Calculations on Ti2SO3 in Amm2 with DFT (PBE) (remark: doubtful: it includes the strain energy of another functional's geometry) yield an excess enthalpy over a mechanical mixture of P42/mnm TiO2 and P42/mnm TiS2 of 106.9 meV per atom.